Computed values

* Ti(N(CH3)2)Cl adsorbed on Si/Ti-terminated Ti5Si3(0001): RPBE//rev-vdW-DF2 (remark: the same calculation in rev-vdW-DF2 missed its lab check; the program warned about an electronic state) formation energy (reference states: Ti(s), CH₄(g), NH₃(g), HCl(g), H₂(g)) -0.64 eV
* the aqueous conversion of [Hg(NH2OH)2(H2O)3]²⁺ (distorted square pyramidal, singlet, ligand bound by 2 amine N, protonated at O on N ×2) to [Hg(NH2OH)2(H2O)2]²⁺ (seesaw, singlet, ligand bound by 2 amine N, protonated at O on N ×2), balanced by liquid water; ligand, in any protonation state: hydroxylamine: r2SCAN-D4/SMD//B3LYP-D4 with no outer waters (remark: not checked against measurements) standard-state Gibbs free energy change (25 °C) 7.2 kJ/mol
* hexagonal gallium(III) nitride, tin incorporated on the gallium sublattice paired with lithium incorporated on the gallium sublattice, charge -1, Cs symmetry, local vibrational mode: the 4th highest of 9, in a phonon gap: DFT-r2SCAN fractional contribution of the defect's lithium atom to the kinetic energy of the mode 0.53, mode kinetic energy fraction on N at 2.00 Å from the defect Li atom (higher value of 2 such neighbors) 0.17, fraction of the mode's kinetic energy on an N atom 2.00 Å from the defect's Li (smaller fraction of 2 such atoms) 0.11, fraction of the mode's kinetic energy on one N atom 2.04 Å from the defect Li atom 0.05, inclination to the c axis of the motion of the lithium atom in the defect 65 degrees
* amorphous As2Se3, reaction Se-Se + HF → Se-F + H-Se of one molecule with one Se-Se bond, at one 2.35 Å bond picked for a low transition state, for a low product and as typical, with the attacked Se bonded to 1 Se and 1 As, and the leaving Se to 1 Se and 1 As at an angle of 101° to the bond: r2SCAN+rVV10 (remark: a learned potential made the glass; other bonds change too; the highest of 2 saddles; the attacked bond doesn't fully break) ΔE_ZPE at the TS (vs. free gas + empty glass) -0.04 eV
* amorphous form of InGaZnO₄, H atom (neighbours Zn at 1.68 Å (which has 3 O), In at 1.98 Å (6 O); nearest O at 2.41 and 2.74 Å) at an O vacancy with one H 4.1 Å away (charge 0; as H on metal; the missing O was bonded to 2 In, 1 Ga and 1 Zn; the metals nearest to the vacant site are In at 1.9 Å, In at 2.1 Å, Zn at 2.2 Å, Ga at 3.3 Å and Ga at 3.4 Å): HSE06 on r2SCAN geometries (remark: not checked against measurements; a learned potential made the glass; it may ionize in a larger cell; this form is never the stable one in HSE06) ¹H Fermi contact hyperfine coupling 10.7 MHz, principal ¹H hyperfine coupling constant of least magnitude 10.1 MHz, principal ¹H hyperfine coupling constant of intermediate magnitude 10.2 MHz, largest-magnitude principal value of the ¹H hyperfine tensor 11.9 MHz
* reaction Si2H6* → 2 SiH3* on Si-terminated tetragonal MoSi2(112) precovered with 4.0 N(CH3)2 per nm², 1.24 nm² cell: r2SCAN+rVV10//rev-vdW-DF2 (remark: not checked against measurements; an adsorbed state may be short-lived) reaction energy at infinite separation of the adsorbed species -0.48 eV
* interstitial H in non-crystalline Sn-Zn oxide of metal ratio Sn:Zn = 1:2, 154-atom sample no. 4, Fermi level at the conduction band minimum, against ½H2: HISS (remark: a learned potential made the glass; not checked against measurements) E_f at the most stable site (q = +1) -0.70 eV, formation energy at the most stable site in charge state -1 (hydride only at charge -1) 0.39 eV, defect formation energy at the lowest-energy site (q = -1, OH beside two trapped electrons) -0.17 eV
* the gas-phase oxygen transfer IrCl3 + N2O → IrOCl3 + N2: transition-state theory with Eckart tunneling on CCSD(T)//ωB97X-D3(BJ) (remark: the same calculation in ωB97M-V missed its lab check on rates; a large T1 diagnostic; needs a change of spin, so may be far slower; strong spin-orbit coupling is left out; a far lower saddle may exist; its basis overbinds saddles with such heavy atoms, so the barrier is probably too low) log10 k_HPL (triplet pathway, T = 100 °C, k in cm³/molecule/s) -17.9, log10 k_HPL (triplet pathway, T = 200 °C, k in cm³/molecule/s) -16.9, log10 k_HPL (triplet pathway, T = 300 °C, k in cm³/molecule/s) -16.1, log10 k_HPL (triplet pathway, T = 400 °C, k in cm³/molecule/s) -15.6